First-principles data

DD-PBE0 on HSE06 geometries gives interstitial N in gallium monoarsenide (charge 0, spin 1/2, about C2v symmetry, nucleus: As with 1 N at 1.78 Å and 2 Ga at 2.41 Å, with the most spin) (remark: the isotropic part lacks core polarization) an isotropic hyperfine coupling to arsenic-75 of 43.7 MHz and a ⁷⁵As dipolar hyperfine coupling A_dip (A∥ = A_iso + 2A_dip) of 214 MHz. hybrid DFT (HSE06) predicts that a pair made of a C-for-Si substitution and an As-for-Si substitution in low quartz (silicon(IV) oxide) (charge 0, spin 1/2, about C1 symmetry, nucleus: As with 4 O at 1.73 to 1.90 Å, part of the defect and with the most spin) (remark: this charge is never the stable one; the isotropic part lacks core polarization; in a test radical the isotropic part was over 25% off the all-electron value) has an isotropic hyperfine coupling to arsenic-75 of 3883 MHz and a ⁷⁵As dipolar hyperfine coupling A_dip (A∥ = A_iso + 2A_dip) of 87.3 MHz. hybrid DFT (HSE06) predicts that a pair made of a vacant Si site and an As-for-Si substitution in 4H-carborundum (P63mc, hexagonal) (4H polytype, charge -1, spin 1, on the quasi-cubic site of Si and the quasi-cubic site of Si, about C1 symmetry, nucleus: As with 4 C at 1.82 to 1.95 Å, part of the defect, 4.88 Å from the atom with the most spin) (remark: the isotropic part lacks core polarization; in a test radical the isotropic part was over 25% off the all-electron value) has an isotropic hyperfine coupling to arsenic-75 of -1.06 MHz and a ⁷⁵As dipolar hyperfine coupling A_dip (A∥ = A_iso + 2A_dip) of 0.29 MHz. DD-PBE0 on HSE06 geometries predicts that an As-for-Si substitution in β-trisilicon tetranitride (charge -2, spin 1/2, about C1 symmetry, nucleus: As with 2 N at 1.88 to 1.91 Å, part of the defect and with the most spin) (remark: this charge is never the stable one; the isotropic part lacks core polarization) has an isotropic hyperfine coupling to arsenic-75 of 114 MHz and a ⁷⁵As dipolar hyperfine coupling A_dip (A∥ = A_iso + 2A_dip) of 248 MHz.